The vacancy–hydrogen complex (V_Si–H_i) in 3C-CSi in F-43m, no. 216 (3C polytype, charge 0, spin 3/2, about C3v symmetry, nucleus: C with 4 Si at 1.88 to 1.89 Å, 2.91 Å from the atom with the most spin, mean of 6 alike) was studied in PBEsol on HSE06 geometries (remark: a state with opposed spins is lower; not HSE06's ground state), where its isotropic HFCC for ¹³C equals 5.09 MHz, its dipolar part of the ¹³C hyperfine interaction, (A∥ − A_iso)/2 equals 1.74 MHz and its Voronoi spin population of the atom equals 0.048 electrons.